Calculated properties

monoclinic Rh2AuZn8 [C2/m] by DFT-r2SCAN => bare Drude plasma energy 5.12 eV, lowest bare plasma energy over all polarisations 4.67 eV, lowest plasmon energy 14.44 eV, plasmonic FOM (−Re ε/Im ε) at 633 nm 0.28, solar absorptance αs (opaque) 37 %, daylight transmission at 10 nm thickness 27 %
MgCu2In [P63/mmc] by DFT-r2SCAN => bare Drude plasma energy 7.12 eV, lowest bare plasma energy over all polarisations 5.67 eV, lowest plasmon energy 12.59 eV, plasmonic FOM (−Re ε/Im ε) at 633 nm 0.36, solar absorptance αs (opaque) 29 %, daylight transmission at 10 nm thickness 20 %
tetragonal Ta2VMn [P4/mmm] by DFT-r2SCAN => bare Drude plasma energy 5.26 eV, lowest plasmon energy 22.37 eV, solar absorptance αs (opaque) 38 %, daylight transmission at 10 nm thickness 18 %, width of the hyperbolic frequency range 0.00 eV, absorptive part ε2 of the interband dielectric function averaged from 800 to 2500 nm 41
rhombohedral BaZn6Ga12 [R-3m] by DFT-r2SCAN => bare Drude plasma energy 5.29 eV, lowest bare plasma energy over all polarisations 5.05 eV, lowest plasmon energy 12.58 eV, plasmonic FOM (−Re ε/Im ε) at 633 nm 1.4, solar absorptance αs (opaque) 17 %, daylight transmission at 10 nm thickness 13 %
hexagonal YSc2Zn6 [P6/mmm] by DFT-r2SCAN => bare Drude plasma energy 5.20 eV, lowest bare plasma energy over all polarisations 4.42 eV, lowest plasmon energy 13.69 eV, plasmonic FOM (−Re ε/Im ε) at 633 nm 0.55, solar absorptance αs (opaque) 40 %, daylight transmission at 10 nm thickness 43 %
cubic mercury (Hg) [Im-3m] by DFT-r2SCAN => bare Drude plasma energy 4.98 eV, lowest plasmon energy 1.07 eV, onset of interband transitions 1.34 eV, width of the transparent region above the plasmon frequency 0.27 eV, solar absorptance αs (opaque) 44 %, daylight transmission at 10 nm thickness 14 %
Li3Hg [Fm-3m] by DFT-r2SCAN => bare Drude plasma energy 6.80 eV, lowest plasmon energy 5.07 eV, plasmonic FOM (−Re ε/Im ε) at 633 nm 4.5, solar absorptance αs (opaque) 14 %, daylight transmission at 10 nm thickness 57 %, absorptive part ε2 of the interband dielectric function averaged from 800 to 2500 nm 27
tetragonal MgVNi2 [P4/mmm] by DFT-r2SCAN => bare Drude plasma energy 3.31 eV, lowest bare plasma energy over all polarisations 3.18 eV, lowest plasmon energy 12.80 eV, solar absorptance αs (opaque) 43 %, daylight transmission at 10 nm thickness 18 %, width of the hyperbolic frequency range 0.00 eV
cubic Ti2IrCu [Fm-3m] by DFT-r2SCAN => bare Drude plasma energy 3.58 eV, lowest plasmon energy 7.53 eV, solar absorptance αs (opaque) 44 %, daylight transmission at 10 nm thickness 33 %, absorptive part ε2 of the interband dielectric function averaged from 800 to 2500 nm 43
tetragonal TmNi2Si2 [I4/mmm] by DFT-r2SCAN => bare Drude plasma energy 5.17 eV, lowest bare plasma energy over all polarisations 4.65 eV, lowest plasmon energy 17.30 eV, plasmonic FOM (−Re ε/Im ε) at 633 nm 0.22, solar absorptance αs (opaque) 41 %, daylight transmission at 10 nm thickness 42 %
tetragonal Zr6CON [P42nm] by DFT-r2SCAN => bare Drude plasma energy 3.22 eV, lowest bare plasma energy over all polarisations 2.55 eV, lowest plasmon energy 16.10 eV, solar absorptance αs (opaque) 49 %, daylight transmission at 10 nm thickness 33 %, width of the hyperbolic frequency range 0.00 eV
tetragonal MnIr3 [I4/mmm] by DFT-r2SCAN => bare Drude plasma energy 4.50 eV, lowest bare plasma energy over all polarisations 2.81 eV, plasmonic FOM (−Re ε/Im ε) at 633 nm 0.24, solar absorptance αs (opaque) 28 %, daylight transmission at 10 nm thickness 10 %, width of the hyperbolic frequency range 0.00 eV